First-principles data

formula & system & theory & result \\
\hline
the intermediate in the aqueous cleavage of the Si-Si bond of SiHF2-SiH3 (a cluster model of silicon) by OH⁻ with N(CH3)4⁺ & 3 further explicit waters, etchant at 1 mol/L, its parts already together, associative path; at this point: adduct & ωB97M-V/SMD//B3LYP-D4 & Wiberg bond index (WBI) for the Si-Si bond to the departing group 0.90; IAO-derived charge of the silicon center 1.32 e; IAO-derived partial atomic charge on the Si being displaced 0.26 e; Si-O Wiberg bond order (new bond) 0.67 \\
first transition state in the aqueous cleavage of the Si-Si bond of SiH2-Si on an edge of a ten-atom cage cut from silicon and capped with H, as on a (100) face (a cluster model of silicon) by water (helped by H3PO4) & 3 further explicit waters, etchant at 1 mol/L, direct path with no adduct; at this point: Si-O forms, Si-Si breaks and 2 H transfers & ωB97M-V/SMD//B3LYP-D4 & Wiberg bond index (WBI) for the Si-Si bond to the departing group 0.45; IAO-derived charge of the silicon center 0.68 e; IAO-derived partial atomic charge on the Si being displaced -0.28 e; Wiberg bond index (WBI) for the incipient Si–O bond 0.50 \\
INT1 for the aqueous F⁻ cleavage of Si-Si in SiF3-SiH(SiH3)2 (cluster model of silicon) & 3 further explicit waters, etchant at 1 mol/L, associative path; at this point: adduct & ωB97M-V/SMD//B3LYP-D4 & Wiberg bond index (WBI) for the Si-Si bond to the departing group 0.87; IAO-derived charge of the silicon center 1.71 e; IAO-derived partial atomic charge on the Si being displaced -0.10 e \\
first transition state in the aqueous cleavage of the Si-Si bond of Si(OH)3-Si(GeH3)3 (a cluster model of SiGe) by HF & 3 further explicit waters, etchant at 1 mol/L, associative path; at this point: Si-F forms and H transfer & ωB97M-V/SMD//B3LYP-D4 & Wiberg bond index (WBI) for the Si-Si bond to the departing group 0.86; IAO-derived charge of the silicon center 1.58 e; IAO-derived partial atomic charge on the Si being displaced -0.12 e; Wiberg bond index (WBI) for the incipient Si–F bond 0.20 \\
first intermediate in the aqueous oxidation of the Si-Si bond of SiF3-SiH3 (a cluster model of silicon) by H2O2 with F⁻ & 3 further explicit waters, etchant at 1 mol/L, its parts already together, multistep oxidation; at this point: adduct & ωB97M-V/SMD//B3LYP-D4 & Wiberg bond index (WBI) for the Si-Si bond to the departing group 0.90; IAO-derived charge of the silicon center 1.68 e; IAO-derived partial atomic charge on the Si being displaced 0.27 e \\
the first transition state in the aqueous cleavage of the Si-Si bond of SiH(OH)-Si on an edge of a ten-atom cage cut from silicon and capped with H, as on a (100) face (a cluster model of silicon) by HF2⁻ with NH4⁺ & 3 further explicit waters, etchant at 1 mol/L, its parts already together, associative path; at this point: Si-F forms and 2 H transfers & ωB97M-V/SMD//B3LYP-D4 & Wiberg bond index (WBI) for the Si-Si bond to the departing group 0.94; IAO-derived charge of the silicon center 0.74 e; IAO-derived partial atomic charge on the Si being displaced 0.00 e; Wiberg bond index (WBI) for the incipient Si–F bond 0.16 \\
first transition state in the aqueous oxidation of the Si-Si bond of SiH(OSiH3)(SiH3)-SiH3 (a cluster model of silicon's native oxide) by H2SO5 & 3 further explicit waters, etchant at 1 mol/L, its parts already together, multistep oxidation; at this point: Si-O forms and H transfer & ωB97M-V/SMD//B3LYP-D4 & Wiberg bond index (WBI) for the Si-Si bond to the departing group 0.97; IAO-derived charge of the silicon center 0.62 e; IAO-derived partial atomic charge on the Si being displaced 0.42 e; Wiberg bond index (WBI) for the incipient Si–O bond 0.16 \\
the intermediate in the aqueous oxidation of the Si-Si bond of SiF3-Si(SiH3)2GeH3 (a cluster model of SiGe) by HO2⁻ & 3 further explicit waters, etchant at 1 mol/L, multistep oxidation; at this point: adduct & ωB97M-V/SMD//B3LYP-D4 & Wiberg bond index (WBI) for the Si-Si bond to the departing group 0.82; IAO-derived charge of the silicon center 1.70 e; IAO-derived partial atomic charge on the Si being displaced -0.23 e; Si-O Wiberg bond order (new bond) 0.55 \\
second transition state in the aqueous oxidation of the Si-Si bond of SiH3-SiH3 (a cluster model of silicon) by HO2⁻ & no further explicit waters, etchant at 1 mol/L, multistep oxidation; at this point: Si-O forms and Si-O breaks & ωB97M-V/SMD//B3LYP-D4 & Wiberg bond index (WBI) for the Si-Si bond to the departing group 1; IAO-derived charge of the silicon center 0.41 e; IAO-derived partial atomic charge on the Si being displaced 0.42 e; Wiberg bond index (WBI) for the incipient Si–O bond 0.10 \\